With r2SCAN, we obtain for RuAsSe (#14) an E_f of -0.49 eV/atom.

With r2SCAN, we obtain for Mn2Ga3 (#83) an E_f of -0.17 eV/atom.

With r2SCAN, we obtain for Mn6FeZnN2 (P4/mmm) an E_f of -0.32 eV/atom.

Calculations on NaInTe2 (#72) with HSE06 yield an E_f of -0.71 eV/atom.

With r2SCAN+D4, we obtain for C4H2ON3ClF6 (#14) an E_f of -1.06 eV/atom.

Calculations on Ag2ZrTeO6 (#12) with r2SCAN+rVV10 yield an E_f of -1.65 eV/atom.

Calculations on RhPt5 (#123) with r2SCAN yield an E_f of -0.01 eV/atom.

Calculations on InGaSeS2 (#160) with r2SCAN+rVV10 yield an E_f of -0.73 eV/atom.

Calculations on hexagonal Sc3In (P63/mmc) with r2SCAN yield an E_f of -0.38 eV/atom.

Calculations on perovskite CsCaH3 with r2SCAN yield an E_f of -0.51 eV/atom.

With HSE06, we obtain for Zn2SnSiN4 (Pmn21) an E_f of -0.41 eV/atom.

Calculations on SiSeS (#14) with vdW-DF3-opt2 yield an E_f of -0.52 eV/atom.

With r2SCAN+rVV10, we obtain for Mg2ZnS3 (#9) an E_f of -1.41 eV/atom.

Calculations on Si2BP (I-42d) with r2SCAN+rVV10 yield an E_f of -0.21 eV/atom.

Calculations on MoZn6 (#225) with r2SCAN yield an E_f of -0.04 eV/atom.

Calculations on Pr3OsSi (#69) with r2SCAN yield an E_f of -0.26 eV/atom.

Calculations on ordered Hf0.75Zr0.25C (#221) with r2SCAN yield an E_f of -1.06 eV/atom.

Calculations on ilmenite-type MgGeO3 (#148) with r2SCAN yield an E_f of -2.34 eV/atom. Measurements on MgGeO3 (phase not stated) find a formation enthalpy of -1208.3 kJ/mol (298 K).

With r2SCAN+rVV10, we obtain for SrAlSiN3 (#4) an E_f of -1.53 eV/atom.

With r2SCAN, we obtain for MnCo3 (#225) an E_f of -0.10 eV/atom.

Calculations on Ta2NbC2 (#15) with r2SCAN yield an E_f of -0.65 eV/atom.

Calculations on calcite-type FeBO3 (#167) with r2SCAN+U yield an E_f of -2.19 eV/atom.

Calculations on Ca2Fe7O11 (#12) with r2SCAN+U yield an E_f of -1.96 eV/atom.

With HSE06, we obtain for CaV3O8 (#12) an E_f of -2.65 eV/atom.